- C10H14O4Pt (space group P-1), at 4 GPa: HSE06+D3(BJ) theoretical E_g 3.37 eV
- Ag2CdSiS2Se2 (space group C2), +1.6% biaxial strain in the (001) plane, other dimensions held: DFT (PBEsol) theoretical E_g 0.54 eV
- Pb4Mg2I11Br (space group Pm): vdW-DF-C09 theoretical E_g 2.43 eV
- CoAl6Ge2 (space group P-6), -4.5% uniaxial strain along [11-20]: M06-SX theoretical E_g 0.00 eV
- Hf2Ni3Cu3 (space group R32): SCAN+rVV10 theoretical E_g 0.00 eV
- ZnPb2O2Cl2 (space group C2/m), under biaxial strain of +3% in the (001) plane, other dimensions fixed: hybrid DFT (HSE06) theoretical E_g 3.51 eV
- BiFeCu (space group P4/nmm), +1.6% axial strain in the [001] direction: PBEsol+DMFT theoretical E_g 0.00 eV
- NbTaSi2P2 (space group Pm): DFT (LDA) theoretical E_g 0.00 eV
- Ag5Pd4 (space group Immm), -3% (100) biaxial strain: hybrid DFT (HSE06) theoretical E_g 0.00 eV
- GaAlIr2Fe2Ti2 (space group P-4m2): hybrid DFT (HSE06) theoretical E_g 1.53 eV
- AlGaPAs (space group Pmm2): hybrid DFT (HSE06) theoretical E_g 1.90 eV
- C48H26N20 (space group P-1), at 3 GPa: HSE06+D3(BJ) (remark: doubtful: the gap is so narrow that the bands may be crossed or inverted) theoretical E_g 0.12 eV
- GaIn4B2Sb7 (space group Imm2): DFT (r2SCAN) theoretical E_g 0.00 eV
- Al2YInN4 (space group P3m1): DFT (PBEsol) theoretical E_g 1.31 eV
- CaMgV4O10 (space group Amm2): vdW-DF-cx theoretical E_g 0.49 eV
- CdSiP2 (space group I-42d), -0.75% biaxial strain in the (001) plane: RS-DDH theoretical E_g 2.01 eV; vs experiment: unstrained CdSiP2 (chalcopyrite, I-42d): band gap 2.2 eV (298 K)